Calculated properties

SrSnBi2 (I-42d, #122) by r2SCAN+rVV10 => density 6.79 g/cm³, E_hull (compound itself excluded from the hull) 224 meV per atom, cohesive energy of the solid 2.92 eV per atom, Fermi-level density of states 0.10 per eV per atom
CaMnSiS4 (Pmn2_1, #31) by r2SCAN => density 2.35 g/cm³, cohesive energy of the solid 4.37 eV per atom
AgGaAl4 (R-3m, #166) by revTPSS => density 4.82 g/cm³, Fermi-level density of states 0.38 per eV per atom
chalcopyrite magnesium silicon nitride by r2SCAN => density 3.16 g/cm³, E_hull (compound itself excluded from the hull) 33 meV per atom, cohesive energy of the solid 5.33 eV per atom; vs experiment: MgSiN2 (Pna21): density 3.12 g/cm³ (X-ray density, X-ray powder diffraction)
K5MnZrNbO5F6 (P4, #75) by r2SCAN+U+rVV10 => density 3.62 g/cm³, E_hull (compound itself excluded from the hull) 18 meV per atom
Bi2PtAuO7 (Imma, #74) by r2SCAN => density 10.50 g/cm³, E_hull (compound itself excluded from the hull) 119 meV per atom, cohesive energy of the solid 3.79 eV per atom, Fermi-level density of states 0.23 per eV per atom
Ag2Mg2CdTe4 (P-3m1, #164) by r2SCAN+rVV10 => density 6.35 g/cm³, E_hull (compound itself excluded from the hull) 66 meV per atom, cohesive energy of the solid 2.90 eV per atom
Na2CdBr4 (Cmmm, #65) by r2SCAN+rVV10 => density 4.01 g/cm³, E_hull (compound itself excluded from the hull) 5 meV per atom, cohesive energy of the solid 2.83 eV per atom
Li3YN2 (Ia-3, #206) by r2SCAN => density 3.21 g/cm³, E_hull (compound itself excluded from the hull) 9 meV per atom, cohesive energy of the solid 4.01 eV per atom
Zn2PbN (P6_3/mmc, #194) by r2SCAN => density 8.97 g/cm³, E_hull (compound itself excluded from the hull) 230 meV per atom, cohesive energy of the solid 2.43 eV per atom, Fermi-level density of states 0.33 per eV per atom
CuAgAsP3 (P2_1, #4) by r2SCAN+rVV10 => density 5.18 g/cm³, E_hull (compound itself excluded from the hull) 62 meV per atom, cohesive energy of the solid 3.54 eV per atom
CoTi6N4 (Cmcm, #63) by r2SCAN => density 5.59 g/cm³, E_hull (compound itself excluded from the hull) 20 meV per atom, cohesive energy of the solid 6.26 eV per atom, Fermi-level density of states 0.48 per eV per atom
La3Ru8B6 (Fmmm, #69) by r2SCAN => density 8.98 g/cm³, E_hull (compound itself excluded from the hull) 42 meV per atom, cohesive energy of the solid 6.32 eV per atom, Fermi-level density of states 0.70 per eV per atom
CdSn2I6 (R-3, #148) by r2SCAN+rVV10 => density 5.23 g/cm³, E_hull (compound itself excluded from the hull) 8 meV per atom, cohesive energy of the solid 2.46 eV per atom
ZnGa2SnP4 (P-42m) by r2SCAN => density 4.34 g/cm³, E_hull (compound itself excluded from the hull) 8 meV per atom, cohesive energy of the solid 3.39 eV per atom
Ru2Ir2BeSi2 (Pnma) by r2SCAN => density 12.51 g/cm³, cohesive energy of the solid 6.30 eV per atom, Fermi-level density of states 0.478 per eV per atom
Cu7S3Cl4 (I-4m2, #119) by r2SCAN => density 4.34 g/cm³, E_hull (compound itself excluded from the hull) 7 meV per atom, cohesive energy of the solid 3.43 eV per atom, Fermi-level density of states 0.48 per eV per atom
lutetium bromide (R-3c, #167) by r2SCAN => density 5.40 g/cm³, E_hull (compound itself excluded from the hull) 58 meV per atom, cohesive energy of the solid 4.10 eV per atom; vs experiment: LuBr3 (R-3): density 5.17 g/cm³ (given as specific gravity)
LiBi2 (I4/mmm, #139) by optB86b-vdW => density 9.16 g/cm³, E_hull (compound itself excluded from the hull) 51 meV per atom, Fermi-level density of states 0.38 per eV per atom
Cr2Ti2O7 (P-1, #2) by r2SCAN+U => density 4.59 g/cm³, E_hull (compound itself excluded from the hull) 38 meV per atom
mercuric oxide (F-43m, #216) by r2SCAN+rVV10 => density 10.28 g/cm³, E_hull (compound itself excluded from the hull) 196 meV per atom, cohesive energy of the solid 2.05 eV per atom, Fermi-level density of states 0.07 per eV per atom; vs experiment: HgO (Pnma): density 11.14 g/cm³ (298 K), cohesive energy 400 kJ/mol (heats of formation)
FeCo2Be (Fm-3m, #225) by r2SCAN => density 7.55 g/cm³, E_hull (compound itself excluded from the hull) 54 meV per atom, cohesive energy of the solid 4.63 eV per atom, Fermi-level density of states 0.63 per eV per atom
ZnFe2O3 (F222, #22) by r2SCAN+U => density 5.11 g/cm³
Cu2GaAlSe4 (I-4, #82) by r2SCAN => density 5.17 g/cm³, E_hull (compound itself excluded from the hull) 1 meV per atom, cohesive energy of the solid 3.71 eV per atom
PbFCl-type terbium oxychloride by r2SCAN => density 6.86 g/cm³, E_hull (compound itself excluded from the hull) -138 meV per atom
(OF2)(PF5) (Pmn21) by r2SCAN+rVV10 => density 2.51 g/cm³, E_hull (compound itself excluded from the hull) 34 meV per atom, cohesive energy of the solid 3.29 eV per atom
zinc germanium nitride (Pmc2_1, #26) by r2SCAN => density 6.06 g/cm³, E_hull (compound itself excluded from the hull) 26 meV per atom, cohesive energy of the solid 4.02 eV per atom
MgPdO3 (R-3, #148) by r2SCAN+rVV10 => density 5.70 g/cm³, E_hull (compound itself excluded from the hull) 10 meV per atom, cohesive energy of the solid 4.50 eV per atom
HfBeGe (P6_3/mmc, #194) by r2SCAN => density 9.85 g/cm³, E_hull (compound itself excluded from the hull) 7 meV per atom, cohesive energy of the solid 5.26 eV per atom, Fermi-level density of states 0.11 per eV per atom
Sr2LaAgHf2Zr2O12 (P1, #1) by r2SCAN => density 7.04 g/cm³, E_hull (compound itself excluded from the hull) 38 meV per atom, cohesive energy of the solid 6.84 eV per atom
FeNi6Cu (Fm-3m, #225) by r2SCAN => density 9.09 g/cm³, E_hull (compound itself excluded from the hull) 41 meV per atom, cohesive energy of the solid 4.59 eV per atom, Fermi-level density of states 0.70 per eV per atom
LiMg2GaTe4 (I-42m) by r2SCAN => density 4.11 g/cm³, E_hull (compound itself excluded from the hull) 10 meV per atom, cohesive energy of the solid 3.01 eV per atom